Relaxed structures from a DFT study of the reaction AlH(CH3)2* → AlH(CH3)* + CH3* on Al/Co-terminated CoAl(110) precovered with 6.6 CO per nm²

They can include metastable forms and reference structures, such as a clean host or a free molecule. Learned potentials proposed many of the starting structures, and made any amorphous part.

A slab (Al32C6Co32O6), relaxed in rev-vdW-DF2 with the first 32 atoms held:
76
Lattice="9.8332 0 0 -3.2777 9.2708 0 0 0 25" pbc="T T F"
Al 0 0 6
Co 2.458 0 6
Al 4.917 0 6
Co 7.375 0 6
Co -0.819 2.318 6
Al 1.639 2.318 6
Co 4.097 2.318 6
Al 6.555 2.318 6
Al -1.639 4.635 6
Co 0.819 4.635 6
Al 3.278 4.635 6
Co 5.736 4.635 6
Co -2.458 6.953 6
Al 0 6.953 6
Co 2.458 6.953 6
Al 4.917 6.953 6
Co 0.819 1.159 8.007
Al 3.278 1.159 8.007
Co 5.736 1.159 8.007
Al 8.194 1.159 8.007
Al 0 3.477 8.007
Co 2.458 3.477 8.007
Al 4.917 3.477 8.007
Co 7.375 3.477 8.007
Co -0.819 5.794 8.007
Al 1.639 5.794 8.007
Co 4.097 5.794 8.007
Al 6.555 5.794 8.007
Al -1.639 8.112 8.007
Co 0.819 8.112 8.007
Al 3.278 8.112 8.007
Co 5.736 8.112 8.007
Al 0.001 0 10.007
Co 2.436 0.027 10.01
Al 4.917 0 9.999
Al 1.631 2.323 10.012
Co 4.065 2.33 10.009
Al 6.541 2.297 10.007
Co 9.002 2.316 10.022
Al -1.639 4.635 10.012
Co 0.817 4.647 10.023
Al 3.278 4.636 10.007
Co 5.739 4.624 10.023
Co 2.492 6.941 10.009
Al 4.925 6.947 10.012
Co -2.446 6.954 10.022
Al 0.015 6.973 10.007
Co 4.121 9.243 10.01
Co 5.713 1.126 11.924
Co 0.844 8.144 11.924
Al 8.156 1.133 12.036
Al 4.906 3.433 12.037
Al -0.022 3.493 12.018
Al 1.648 5.838 12.037
Al 6.578 5.777 12.018
Al -1.598 8.136 12.036
Al 3.301 1.141 12.13
Co 0.795 1.176 12.06
Co 7.354 3.447 12.071
Co 2.437 3.491 12.06
Co -0.8 5.822 12.072
Co 4.119 5.78 12.06
Al 3.255 8.129 12.131
Co 5.762 8.094 12.06
C 0.67 1.255 13.802
C 7.245 3.29 13.801
C 2.352 3.554 13.805
C 4.204 5.719 13.805
C -0.695 5.966 13.803
C 5.894 8.012 13.802
O 0.572 1.314 14.955
O 7.186 3.207 14.956
O 2.289 3.602 14.96
O 4.267 5.672 14.96
O -0.638 6.043 14.959
O 6.002 7.948 14.953
